{"compound": "PtCoGeSi", "space_group": "No. 6", "system": "+3% biaxial strain parallel to (100)", "method": "GGA-PBEsol", "longest Si–neighbour distance in the first coordination sphere [Å]": 2.809, "relative change in the (100) interplanar spacing [%]": -2.189}
{"compound": "TiSi", "space_group": "Cmmm", "system": "-1.6% biaxial strain in the (010) plane", "method": "GGA-PBEsol", "longest Si–neighbour distance in the first coordination sphere [Å]": 2.808, "relative change in the (010) interplanar spacing [%]": 2.376}
{"compound": "SiO2", "space_group": "Fddd", "system": "-0.5% biaxial strain in the (001) plane", "method": "GGA-PBEsol", "longest Si–neighbour distance in the first coordination sphere [Å]": 1.626, "relative change in the (001) interplanar spacing [%]": 0.583}
{"compound": "FeB-type HfSi", "system": "-1% biaxial strain parallel to (001)", "method": "GGA-PBE", "longest Si–neighbour distance in the first coordination sphere [Å]": 2.882, "relative change in the (001) interplanar spacing [%]": 0.540}
{"compound": "PbSi3C2Ge2", "space_group": "Pm", "system": "+2% uniaxial strain along [001]", "method": "GGA-PBE", "longest Si–neighbour distance in the first coordination sphere [Å]": 3.204}
{"compound": "Ti7NiSi8", "space_group": "No. 8", "system": "external pressure of 12 GPa", "method": "GGA-PBE", "longest Si–neighbour distance in the first coordination sphere [Å]": 2.728, "ΔV/V0 [%]": -7.174}
{"compound": "GeSi2N4", "space_group": "Imma", "system": "-1.2% uniaxial strain along [100]", "method": "GGA-PBEsol", "longest Si–neighbour distance in the first coordination sphere [Å]": 1.904, "average Poisson strain [%]": 0.209}
{"compound": "TiV2NbSi8", "space_group": "Pmm2", "system": "+2% biaxial strain in the (001) plane", "method": "r²SCAN", "longest Si–neighbour distance in the first coordination sphere [Å]": 2.986, "relative change in the (001) interplanar spacing [%]": -1.901}